Relaxed structures from a DFT study of a Si dangling bond (backed by two Si and one Ge, a model of the Pb1 centre) near the interface of SiO2 on Si0.5Ge0.5(001) strained to Si

They can include metastable forms and reference structures, such as a clean host or a free molecule. Learned potentials proposed many of the starting structures, and made any amorphous part.

A reaction's end (ClGe44H6O69Si89, net moment 1 μB), relaxed in r2SCAN:
209
Lattice="10.8886 0 0 0 10.8886 0 0.5626 0.159 30.5215" pbc="T T T"
O 2.867 8.165 0.137
O 8.364 2.675 0.273
Si 4.379 4.138 0.623
Si 1.694 7.089 0.583
Si 3.941 9.327 0.619
Si 1.312 1.248 0.694
Si 9.137 9.108 0.743
Si 7.274 1.543 0.779
Si 7.498 7.354 0.769
Si 9.411 3.799 0.88
Si 2.793 5.395 1.867
Ge 5.617 8.235 1.946
Si 8.283 5.504 2.031
Ge 0.135 8.23 1.96
Si 2.809 10.887 1.993
Ge 5.701 2.798 2.05
Si 8.279 10.821 2.123
Ge 0.099 2.637 2.172
Ge 4.201 6.765 3.304
Ge 4.21 1.387 3.365
Si 1.528 4.084 3.396
Ge 9.71 6.797 3.437
Si 1.488 9.557 3.422
Si 6.994 4.159 3.487
Si 6.878 9.554 3.49
Ge 9.62 1.267 3.561
Si 2.874 8.18 4.739
Si 2.883 2.768 4.793
Ge 5.541 5.439 4.844
Si 8.306 8.197 4.803
Si 8.316 2.766 4.856
Ge 0.17 5.399 4.855
Ge 0.146 10.811 4.929
Ge 5.53 10.9 4.874
Ge 1.547 1.385 6.229
Si 4.187 4.086 6.246
Ge 1.57 6.821 6.215
Ge 6.973 6.825 6.227
Si 4.154 9.511 6.22
Ge 6.963 1.396 6.251
Si 9.661 4.069 6.259
Si 9.614 9.489 6.277
Si 2.867 5.428 7.649
Si 8.301 5.409 7.623
Ge 0.152 8.173 7.645
Ge 5.578 8.217 7.637
Si 2.841 10.856 7.629
Si 8.292 10.87 7.648
Ge 0.158 2.748 7.669
Ge 5.586 2.777 7.66
Ge 4.184 1.359 9.017
Ge 9.654 6.767 9.032
Ge 9.636 1.353 9.071
Si 1.547 4.087 9.06
Si 6.987 4.096 9.064
Ge 4.208 6.812 9.065
Si 1.515 9.532 9.051
Si 6.953 9.551 9.056
Si 2.892 2.749 10.447
Si 8.308 8.172 10.395
Ge 5.557 10.895 10.449
Si 8.309 2.758 10.479
Ge 5.608 5.421 10.476
Ge 11.038 5.391 10.462
Si 2.861 8.214 10.457
Ge 11.032 10.85 10.48
Si 9.606 9.485 11.817
Ge 1.57 1.363 11.86
Ge 6.914 1.405 11.88
Si 4.223 4.076 11.87
Si 9.673 4.068 11.888
Ge 1.546 6.79 11.855
Ge 7.019 6.815 11.869
Si 4.179 9.576 11.861
Ge 10.975 8.137 13.222
Ge 5.597 8.244 13.197
Si 8.225 10.803 13.17
Ge 11.082 2.734 13.274
Si 2.913 5.417 13.262
Si 8.356 5.418 13.288
Si 2.879 10.897 13.329
Ge 5.559 2.798 13.376
Ge 9.62 1.24 14.495
Ge 4.283 6.85 14.624
Si 1.482 9.458 14.575
Si 1.602 4.077 14.674
Si 7.03 4.143 14.732
Si 6.93 9.53 14.667
Ge 4.174 1.405 14.841
Ge 9.662 6.784 14.759
Si 10.951 10.735 15.875
Si 8.391 2.664 15.956
Si 2.829 8.17 15.975
Ge 11.141 5.405 16.115
Ge 5.833 5.7 16.11
Si 8.282 8.226 16.082
Ge 5.639 10.885 16.162
Si 3.02 3.003 16.256
O 1.042 0.946 16.593
Si 10.038 3.658 17.244
Si 7.344 1.148 17.398
Si 4.27 4.597 17.377
Si 1.868 6.585 17.414
Si 4.019 9.601 17.358
Si 9.463 9.736 17.369
O 2.255 2.708 17.735
Si 0.761 2.053 17.751
Ge 6.982 7.144 17.775
O 3.108 5.637 17.926
O 8.441 10.918 17.907
H 3.106 10.551 18.055
O 6.825 1.972 18.706
O 5.098 3.998 18.651
O 1.162 7.219 18.739
O 10.02 8.942 18.699
Si 5.388 8.535 18.873
O 11.23 1.206 19.066
Si 6.413 3.389 19.364
O 7.689 4.409 19.357
O 9.658 6.384 19.47
Si 10.675 7.659 19.456
Si 8.082 5.975 19.644
O 6.033 9.806 19.717
O 4.762 7.529 20.015
Si 10.979 1.225 20.654
O 5.988 3.109 20.884
O 9.387 1.192 21.032
O 11.051 8.127 20.958
O 4.73 0.798 21.19
O 0.75 2.578 21.212
O 7.778 6.236 21.234
Si 5.694 10.398 21.192
O 0.741 10.755 21.267
O 3.377 2.99 21.368
Si 4.577 7.684 21.621
Si 4.811 2.34 21.68
O 1.681 4.923 21.911
Si 10.968 9.423 21.918
O 7.08 10.877 21.855
Si 1.938 3.312 22.029
O 3.056 7.273 21.982
O 4.935 9.221 22.017
Si 8.628 0.258 22.131
O 9.394 9.726 22.195
O 5.564 6.715 22.438
Si 7.029 6.096 22.675
Si 2.387 6.06 22.821
O 5.247 2.475 23.233
O 6.919 4.557 23.174
H 9.498 3.022 23.283
O 0.814 9.139 23.319
O 8.755 1.035 23.547
O 2.024 2.715 23.532
O 3.561 5.292 23.614
Cl 10.03 4.109 23.731
O 1.368 6.657 23.918
O 7.732 6.953 23.86
H 1.291 2.871 24.133
Si 6.166 3.473 24.121
Si 0.691 8.013 24.472
O 10.048 7.678 24.769
Si 8.097 1.222 25.018
O 7.203 2.563 24.969
O 5.276 4.259 25.211
Si 3.922 5.131 25.167
Si 8.589 7.204 25.21
O 7.217 10.803 25.406
O 4.154 6.595 25.808
O 1.379 8.548 25.814
O 2.69 4.378 25.877
O 9.343 1.445 26.023
O 8.674 5.822 26.062
O 7.986 8.383 26.155
O 5.464 8.863 26.236
H 2.828 10.557 26.348
Si 6.915 9.568 26.425
O 0.792 2.685 26.618
Si 4.597 7.668 26.927
Si 2.164 9.395 26.947
Si 10.194 2.241 27.14
Si 2.058 3.578 27.11
O 9.4 3.614 27.5
Si 8.998 5.193 27.516
O 3.286 8.376 27.569
O 3.19 2.626 27.762
O 5.353 4.176 27.93
O 6.971 10.2 27.922
O 5.479 6.857 28.032
O 1.113 9.925 28.066
O 1.627 4.676 28.205
O 10.241 6.042 28.155
O 5.429 1.469 28.25
O 10.403 1.187 28.361
O 7.662 5.349 28.409
Si 4.612 2.842 28.497
Si 6.069 5.465 28.623
Si 6.192 0.243 28.996
Si 0.594 5.54 29.08
Si 11.044 10.755 29.072
O 9.916 9.755 29.686
O 1.432 6.742 29.767
O 5.123 10.214 29.804
H 7.761 7.278 29.862
O 7.267 0.918 29.988
O 4.426 3.143 30.083
H 2.429 2.303 30.201
O 10.852 4.556 30.177
O 5.757 5.399 30.221
O 0.97 0.319 30.389

A reaction's end (ClGe44H6O69Si89, net moment 1 μB), relaxed in r2SCAN:
209
Lattice="10.8886 0 0 0 10.8886 0 0.5626 0.159 30.5215" pbc="T T T"
O 2.858 8.187 0.107
O 8.359 2.695 0.251
Si 1.686 7.107 0.548
Si 4.395 4.154 0.592
Si 3.936 9.345 0.59
Si 1.314 1.284 0.684
Si 7.493 7.379 0.739
Si 9.138 9.134 0.714
Si 7.274 1.563 0.765
Si 9.4 3.826 0.857
Si 2.793 5.411 1.828
Ge 0.131 8.248 1.933
Ge 5.61 8.256 1.921
Si 2.808 0.021 1.968
Ge 5.704 2.821 2.037
Si 8.273 5.53 2.009
Si 8.278 10.841 2.104
Ge 0.088 2.665 2.153
Ge 4.205 1.41 3.343
Ge 4.19 6.785 3.277
Si 1.523 4.11 3.368
Ge 9.701 6.822 3.413
Si 1.481 9.579 3.395
Ge 9.611 1.293 3.544
Si 6.988 4.186 3.473
Si 6.87 9.576 3.466
Si 2.862 8.2 4.714
Si 2.872 2.79 4.768
Si 8.305 2.79 4.841
Ge 0.16 5.42 4.83
Ge 5.527 5.462 4.824
Si 8.294 8.219 4.78
Ge 5.52 0.032 4.853
Ge 0.138 10.831 4.906
Ge 1.538 1.405 6.205
Ge 6.947 1.419 6.232
Si 4.17 4.107 6.224
Si 9.651 4.094 6.241
Ge 1.554 6.844 6.192
Ge 6.958 6.85 6.205
Si 4.14 9.532 6.197
Si 9.599 9.514 6.255
Ge 0.145 2.762 7.645
Ge 5.566 2.798 7.641
Si 2.847 5.448 7.626
Si 8.284 5.436 7.603
Ge 5.56 8.238 7.616
Ge 11.022 8.195 7.623
Si 2.827 10.878 7.611
Si 8.274 10.891 7.628
Ge 4.167 1.382 9.004
Ge 9.619 1.372 9.049
Si 1.527 4.103 9.036
Si 6.966 4.123 9.041
Ge 4.186 6.832 9.041
Ge 9.628 6.8 9.017
Si 1.495 9.553 9.029
Si 6.93 9.575 9.037
Si 2.87 2.771 10.432
Ge 11.008 5.403 10.429
Si 2.838 8.232 10.433
Si 8.278 8.202 10.387
Ge 5.54 10.917 10.44
Si 8.288 2.782 10.45
Ge 5.584 5.444 10.457
Ge 11.004 10.861 10.462
Ge 1.54 1.38 11.833
Ge 1.518 6.795 11.815
Si 9.574 9.51 11.818
Si 4.154 9.592 11.842
Ge 6.911 1.429 11.863
Si 4.207 4.095 11.856
Si 9.634 4.098 11.865
Ge 6.982 6.844 11.857
Ge 11.046 2.759 13.233
Si 2.887 5.442 13.234
Ge 10.926 8.109 13.186
Ge 5.57 8.274 13.198
Si 8.218 10.853 13.19
Si 8.31 5.441 13.276
Si 2.838 10.904 13.298
Ge 5.556 2.815 13.356
Ge 9.604 1.313 14.53
Si 1.42 9.447 14.509
Si 1.563 4.096 14.622
Ge 4.233 6.88 14.611
Si 6.992 4.183 14.745
Si 6.903 9.573 14.669
Ge 4.162 1.407 14.784
Ge 9.607 6.789 14.764
Si 10.923 10.725 15.835
Si 2.757 8.196 15.949
Si 8.34 2.709 16.004
Ge 11.092 5.373 16.088
Ge 5.768 5.734 16.109
Si 8.247 8.269 16.087
Si 3.017 3.013 16.151
Ge 5.581 10.903 16.172
O 1.173 0.756 16.579
Si 10.168 3.508 17.241
Si 4.179 4.615 17.332
Si 7.272 1.19 17.417
Si 1.785 6.597 17.367
Si 3.919 9.637 17.351
Si 9.425 9.801 17.365
Si 0.895 1.89 17.702
O 2.344 2.622 17.651
Ge 6.864 7.234 17.721
O 3.017 5.647 17.884
O 8.39 10.973 17.899
H 3.022 10.59 18.055
O 4.9 3.925 18.617
O 6.766 2.033 18.717
O 1.058 7.23 18.676
O 10.054 9.096 18.708
Si 5.271 8.56 18.859
O 0.52 1.139 19.084
Si 6.251 3.435 19.348
Cl 10.144 3.868 19.302
O 7.403 4.575 19.285
O 9.463 6.59 19.333
Si 10.603 7.734 19.41
Si 7.925 6.099 19.586
O 5.933 9.812 19.711
O 4.692 7.512 19.992
Si 11.013 1.113 20.65
O 9.404 1.014 20.931
O 5.862 3.156 20.875
O 11.012 8.061 20.939
O 7.753 6.316 21.202
Si 5.67 10.346 21.223
O 4.755 0.778 21.291
O 0.779 10.64 21.251
O 0.718 2.406 21.391
O 3.316 2.902 21.55
Si 4.52 7.624 21.607
Si 4.797 2.325 21.756
O 7.104 10.732 21.839
Si 10.989 9.338 21.928
O 1.577 4.81 22.038
O 3.012 7.157 21.967
O 4.881 9.16 22.016
Si 8.648 0.169 22.104
Si 1.867 3.203 22.187
O 9.433 9.653 22.265
O 5.525 6.655 22.409
Si 7.024 6.117 22.644
Si 2.365 5.965 22.86
O 7.031 4.566 23.131
O 5.333 2.49 23.274
O 0.886 9.038 23.298
O 8.755 1.008 23.477
O 3.577 5.205 23.604
O 1.928 2.685 23.719
O 7.695 6.99 23.838
H 10.029 4.029 23.993
O 1.413 6.587 24.004
Si 6.278 3.506 24.111
H 1.158 2.698 24.292
Si 0.709 7.956 24.483
O 10.049 7.646 24.707
Si 8.174 1.235 24.961
O 7.314 2.603 24.964
Si 4.007 5.146 25.149
O 5.401 4.337 25.183
Si 8.589 7.205 25.171
O 7.286 10.833 25.411
O 4.211 6.647 25.714
O 1.333 8.524 25.843
O 9.454 1.45 25.932
O 2.821 4.405 25.937
O 8.682 5.799 25.993
O 8.021 8.384 26.14
O 5.508 8.9 26.213
H 2.804 10.542 26.279
Si 6.967 9.589 26.409
O 0.835 2.734 26.566
Si 4.636 7.691 26.87
Si 2.169 9.387 26.924
Si 10.246 2.252 27.084
Si 2.107 3.596 27.111
O 9.418 3.606 27.441
Si 9.009 5.184 27.457
O 3.318 8.383 27.518
O 3.193 2.605 27.782
O 5.356 4.166 27.9
O 7.013 10.201 27.918
O 5.496 6.85 27.972
O 10.253 6.037 28.09
O 1.16 9.932 28.074
O 5.452 1.464 28.218
O 1.642 4.675 28.209
O 10.451 1.202 28.307
O 7.674 5.343 28.354
Si 4.631 2.83 28.482
Si 6.081 5.462 28.576
Si 6.213 0.244 28.976
Si 0.591 5.555 29.047
Si 11.072 10.776 29.049
O 1.418 6.767 29.732
O 9.93 9.789 29.66
H 7.756 7.292 29.833
O 5.133 10.219 29.776
O 7.269 0.93 29.979
O 4.464 3.134 30.07
H 2.435 2.354 30.206
O 10.827 4.593 30.151
O 5.769 5.407 30.176
O 0.978 0.358 30.37

A reaction's end (ClGe44H6O69Si89, net moment 1 μB), relaxed in r2SCAN:
209
Lattice="10.8886 0 0 0 10.8886 0 0.5626 0.159 30.5215" pbc="T T T"
O 2.86 8.147 0.144
O 8.368 2.66 0.259
Si 1.687 7.071 0.593
Si 3.928 9.312 0.634
Si 1.311 1.224 0.707
Si 4.383 4.131 0.652
Si 7.276 1.532 0.77
Si 9.439 3.776 0.841
Si 7.495 7.341 0.767
Si 9.132 9.092 0.751
Si 2.793 5.387 1.882
Ge 5.617 8.223 1.948
Si 8.307 5.487 2.001
Ge 0.133 8.22 1.966
Si 2.805 10.868 2.01
Ge 5.712 2.783 2.058
Si 8.277 10.812 2.121
Ge 0.107 2.629 2.171
Ge 4.204 6.758 3.312
Ge 4.213 1.374 3.369
Si 1.529 4.074 3.404
Ge 9.71 6.781 3.433
Si 1.485 9.542 3.434
Si 7.016 4.149 3.476
Si 6.878 9.545 3.489
Ge 9.623 1.259 3.557
Si 2.876 8.168 4.747
Si 2.887 2.757 4.796
Ge 5.557 5.427 4.836
Si 8.306 8.184 4.798
Si 8.323 2.757 4.855
Ge 0.17 5.389 4.858
Ge 0.145 10.803 4.931
Ge 5.532 10.888 4.877
Ge 1.549 1.375 6.231
Ge 6.967 1.387 6.249
Si 4.197 4.077 6.241
Ge 1.572 6.809 6.218
Ge 6.976 6.816 6.227
Si 4.157 9.501 6.224
Si 9.664 4.058 6.261
Si 9.614 9.478 6.275
Si 2.874 5.418 7.646
Si 8.304 5.401 7.623
Ge 0.155 8.165 7.644
Ge 5.582 8.207 7.638
Si 2.843 10.847 7.631
Si 8.294 10.86 7.646
Ge 0.162 2.739 7.671
Ge 5.591 2.768 7.659
Ge 4.187 1.352 9.016
Ge 9.657 6.759 9.031
Ge 9.639 1.343 9.07
Si 1.553 4.079 9.058
Si 6.991 4.088 9.063
Ge 4.211 6.803 9.065
Si 1.517 9.523 9.051
Si 6.956 9.543 9.055
Si 2.896 2.741 10.446
Si 8.312 8.165 10.393
Ge 5.56 10.888 10.448
Si 8.312 2.75 10.478
Ge 5.612 5.413 10.476
Ge 11.044 5.384 10.459
Si 2.864 8.206 10.456
Ge 11.034 10.842 10.48
Si 9.608 9.478 11.816
Ge 1.574 1.356 11.858
Ge 6.916 1.4 11.879
Si 4.226 4.068 11.869
Si 9.678 4.061 11.885
Ge 1.55 6.783 11.854
Ge 7.023 6.809 11.866
Si 4.182 9.569 11.859
Ge 10.978 8.132 13.219
Ge 5.602 8.239 13.194
Si 8.227 10.798 13.167
Ge 11.087 2.727 13.271
Si 2.917 5.409 13.26
Si 8.36 5.412 13.285
Si 2.883 10.891 13.327
Ge 5.56 2.791 13.378
Ge 9.623 1.235 14.491
Ge 4.289 6.843 14.618
Si 1.485 9.454 14.572
Si 1.607 4.068 14.671
Si 7.034 4.139 14.73
Si 6.932 9.527 14.666
Ge 4.175 1.397 14.844
Ge 9.664 6.78 14.754
Si 10.955 10.734 15.872
Si 8.394 2.658 15.951
Si 2.835 8.162 15.966
Ge 11.145 5.4 16.105
Ge 5.838 5.699 16.108
Si 8.287 8.224 16.076
Ge 5.64 10.877 16.165
Si 3.02 2.993 16.26
O 1.042 0.947 16.591
Si 10.039 3.659 17.236
Si 7.348 1.143 17.397
Si 4.278 4.589 17.373
Si 1.877 6.575 17.4
Si 4.016 9.59 17.358
Si 9.469 9.733 17.364
O 2.251 2.704 17.738
Si 0.755 2.052 17.751
Ge 6.984 7.152 17.773
O 3.117 5.631 17.919
O 8.442 10.91 17.903
H 3.098 10.543 18.046
O 5.111 3.995 18.645
O 6.839 1.974 18.705
O 1.172 7.211 18.722
O 10.032 8.937 18.688
Si 5.391 8.544 18.883
O 11.194 1.207 19.055
O 7.702 4.417 19.345
Si 6.43 3.394 19.359
Si 10.691 7.657 19.444
O 9.668 6.386 19.467
Si 8.091 5.983 19.631
O 6.008 9.839 19.71
O 4.799 7.535 20.042
Si 10.971 1.249 20.653
O 6.008 3.122 20.881
O 11.092 8.127 20.938
O 9.39 1.23 21.061
O 4.704 0.835 21.192
O 0.786 2.602 21.153
O 7.769 6.258 21.215
Si 5.682 10.44 21.186
O 3.39 3.073 21.323
O 0.734 10.772 21.252
Si 4.603 7.711 21.644
Si 4.802 2.384 21.659
O 7.068 10.938 21.829
O 1.668 4.961 21.933
Si 10.95 9.434 21.878
Si 1.94 3.347 21.997
O 3.086 7.288 22.005
O 4.942 9.256 22.021
Si 8.626 0.257 22.123
O 9.36 9.702 22.075
O 5.59 6.76 22.488
Si 7.057 6.122 22.671
Si 2.387 6.091 22.84
O 5.208 2.54 23.222
O 6.953 4.585 23.177
O 0.754 9.169 23.303
O 1.877 2.688 23.467
O 8.773 0.875 23.599
O 3.546 5.288 23.636
O 7.81 6.962 23.843
Cl 10.083 3.991 23.919
O 1.397 6.719 23.943
Si 6.187 3.488 24.099
H 2.127 3.183 24.255
Si 0.704 8.071 24.481
H 9.249 4.616 24.679
O 7.209 2.544 24.916
O 10.082 7.716 24.869
Si 8.085 1.187 25.015
O 5.323 4.297 25.206
Si 3.928 5.099 25.182
Si 8.606 7.237 25.224
O 7.143 10.808 25.435
O 2.72 4.194 25.791
O 1.434 8.659 25.779
O 4.053 6.533 25.902
O 9.282 1.41 26.08
O 8.673 5.819 26.051
O 7.95 8.382 26.164
O 5.426 8.812 26.225
Si 6.861 9.557 26.429
H 2.881 10.625 26.445
O 0.767 2.641 26.679
Si 4.549 7.652 26.961
Si 2.176 9.453 26.972
Si 2.033 3.548 27.105
Si 10.155 2.221 27.162
O 9.376 3.619 27.487
Si 8.976 5.192 27.529
O 3.259 8.395 27.603
O 3.145 2.631 27.833
O 5.306 4.177 27.947
O 6.907 10.168 27.935
O 1.622 4.765 28.076
O 5.442 6.859 28.068
O 1.09 9.953 28.069
O 10.199 6.047 28.19
O 5.402 1.469 28.265
O 10.351 1.19 28.407
O 7.624 5.351 28.387
Si 4.585 2.838 28.531
Si 6.036 5.462 28.638
Si 6.162 0.237 29.007
Si 0.594 5.531 29.053
Si 11.016 10.758 29.091
O 9.904 9.734 29.692
O 1.421 6.713 29.782
O 5.09 10.224 29.826
H 7.756 7.278 29.858
O 7.255 0.907 29.983
O 4.422 3.135 30.118
O 10.902 4.469 30.113
H 2.438 2.26 30.206
O 5.759 5.386 30.239
O 0.943 0.307 30.413

A reaction's end (ClGe44H6O69Si89, net moment 1 μB), relaxed in r2SCAN:
209
Lattice="10.8886 0 0 0 10.8886 0 0.5626 0.159 30.5215" pbc="T T T"
O 2.868 8.184 0.117
O 8.382 2.693 0.236
Si 4.425 4.15 0.63
Si 1.695 7.107 0.564
Si 3.948 9.339 0.604
Si 1.34 1.274 0.696
Si 7.513 7.381 0.744
Si 9.162 9.129 0.734
Si 7.3 1.56 0.758
Si 9.447 3.812 0.821
Si 2.807 5.41 1.839
Ge 5.628 8.254 1.928
Si 2.832 0.021 1.985
Si 8.317 5.527 1.983
Ge 0.154 8.256 1.955
Ge 5.744 2.82 2.057
Si 8.297 10.845 2.11
Ge 0.103 2.657 2.156
Ge 4.204 6.79 3.286
Ge 4.226 1.419 3.353
Si 1.533 4.111 3.372
Ge 9.715 6.826 3.416
Si 1.5 9.591 3.413
Si 7.031 4.198 3.471
Si 6.882 9.585 3.468
Ge 9.622 1.302 3.555
Si 2.88 8.21 4.726
Si 2.888 2.801 4.773
Ge 0.175 5.43 4.83
Ge 5.554 5.47 4.821
Si 8.307 8.229 4.781
Ge 5.537 0.042 4.859
Si 8.328 2.804 4.854
Ge 0.152 10.845 4.918
Ge 1.549 1.425 6.215
Ge 6.958 1.436 6.237
Si 4.186 4.123 6.225
Si 9.669 4.117 6.249
Ge 1.564 6.856 6.196
Ge 6.969 6.869 6.21
Si 4.154 9.55 6.206
Si 9.607 9.527 6.259
Ge 5.574 2.812 7.645
Si 2.861 5.467 7.628
Si 8.299 5.459 7.606
Ge 0.143 8.208 7.625
Ge 5.573 8.259 7.624
Si 2.838 10.896 7.616
Si 8.283 10.911 7.632
Ge 0.163 2.795 7.654
Ge 4.171 1.403 9.014
Ge 9.623 1.411 9.042
Si 6.974 4.147 9.034
Ge 9.636 6.822 9.028
Ge 4.191 6.858 9.044
Si 1.499 9.573 9.028
Si 6.937 9.601 9.047
Si 1.543 4.134 9.052
Si 2.886 2.802 10.447
Si 8.286 2.811 10.45
Ge 11.015 5.432 10.449
Ge 5.594 5.469 10.447
Si 8.289 8.234 10.394
Si 2.84 8.256 10.438
Ge 11.013 10.904 10.44
Ge 5.54 10.94 10.453
Ge 1.539 1.41 11.83
Ge 1.52 6.834 11.836
Ge 6.981 6.87 11.85
Si 9.576 9.581 11.798
Ge 6.899 1.473 11.868
Si 4.229 4.134 11.864
Si 9.629 4.121 11.873
Si 4.146 9.617 11.854
Ge 11.019 2.754 13.235
Si 2.891 5.462 13.24
Ge 10.943 8.214 13.165
Ge 5.559 8.283 13.197
Si 8.203 10.896 13.185
Si 8.304 5.475 13.276
Si 2.837 10.95 13.307
Ge 5.569 2.862 13.389
Si 1.425 9.517 14.546
Ge 9.58 1.323 14.559
Si 1.553 4.087 14.593
Ge 4.242 6.887 14.63
Si 6.88 9.611 14.648
Ge 9.589 6.899 14.691
Ge 4.149 1.454 14.805
Si 7.021 4.222 14.79
Ge 11.177 5.56 15.879
Si 2.792 8.256 15.94
Si 10.903 10.767 15.893
Si 8.377 2.745 16.054
Si 8.234 8.334 16.064
Si 2.965 3.044 16.175
Ge 5.768 5.747 16.156
Ge 5.576 10.932 16.166
O 1.059 0.933 16.59
Si 4.132 4.643 17.349
Si 1.784 6.678 17.316
Si 7.246 1.218 17.41
Si 3.931 9.682 17.366
Si 9.393 9.819 17.413
H 10.242 4.846 17.616
O 2.285 2.71 17.689
Si 9.92 3.398 17.734
Ge 6.874 7.294 17.712
Si 0.863 1.945 17.837
O 8.368 0.122 17.934
O 2.98 5.702 17.862
H 3.008 10.644 18.026
O 1.016 7.268 18.619
O 6.671 2.077 18.674
O 4.764 3.923 18.665
O 9.924 9.024 18.756
Si 5.262 8.572 18.879
O 0.617 1.041 19.157
O 7.226 4.674 19.199
Si 6.154 3.463 19.337
O 9.498 6.433 19.311
Si 10.557 7.665 19.404
Si 7.907 6.115 19.563
Cl 9.525 3.314 19.787
O 5.948 9.79 19.753
O 4.682 7.5 19.994
Si 11.084 0.955 20.72
O 5.858 3.168 20.884
O 10.973 7.946 20.941
O 9.483 0.768 20.996
O 7.771 6.321 21.184
Si 5.72 10.275 21.286
O 0.861 10.472 21.283
O 4.879 0.749 21.375
O 0.784 2.242 21.47
O 3.343 2.807 21.608
Si 4.523 7.576 21.614
Si 4.848 2.304 21.799
O 7.175 10.526 21.917
O 1.628 4.722 22.041
O 3.029 7.074 21.99
O 4.865 9.111 22.041
Si 11.046 9.19 21.974
Si 1.887 3.111 22.244
Si 8.71 10.888 22.197
O 5.547 6.612 22.403
O 9.521 9.512 22.432
Si 7.061 6.108 22.635
Si 2.4 5.871 22.88
O 7.101 4.559 23.123
O 5.384 2.509 23.312
O 0.993 8.859 23.305
O 8.775 0.925 23.513
O 3.626 5.12 23.627
O 1.754 2.641 23.779
O 7.718 6.987 23.834
Si 6.361 3.513 24.125
O 1.461 6.445 24.063
H 2.191 3.147 24.472
Si 0.761 7.827 24.521
O 10.094 7.544 24.73
Si 8.207 1.203 24.99
O 7.388 2.598 24.968
O 5.501 4.365 25.204
Si 4.064 5.09 25.175
Si 8.608 7.176 25.177
O 7.274 10.831 25.443
O 4.16 6.577 25.789
O 2.899 4.203 25.88
O 1.365 8.415 25.883
O 9.476 1.403 25.973
O 8.651 5.778 26.015
O 8.065 8.386 26.124
O 5.537 8.832 26.194
H 2.785 10.489 26.23
Si 6.979 9.559 26.412
O 0.854 2.72 26.675
Si 4.647 7.66 26.894
Si 2.178 9.349 26.925
Si 10.254 2.227 27.118
Si 2.135 3.573 27.156
O 9.409 3.579 27.448
Si 9.008 5.156 27.47
O 3.353 8.39 27.545
O 3.193 2.598 27.887
O 5.353 4.158 27.93
O 7 10.157 27.929
O 5.52 6.835 27.993
O 1.724 4.785 28.132
O 10.258 6.011 28.096
O 1.166 9.918 28.06
O 5.473 1.454 28.228
O 10.441 1.18 28.349
O 7.687 5.314 28.388
Si 4.657 2.814 28.532
Si 6.096 5.447 28.604
Si 6.227 0.225 28.984
Si 0.623 5.555 29.028
Si 11.096 10.758 29.058
O 9.965 9.767 29.68
O 1.404 6.771 29.758
H 7.772 7.312 29.834
O 5.139 10.221 29.792
O 7.291 0.913 29.98
O 4.522 3.106 30.121
O 10.908 4.515 30.098
H 2.461 2.366 30.24
O 5.783 5.404 30.202
O 1.034 0.339 30.361
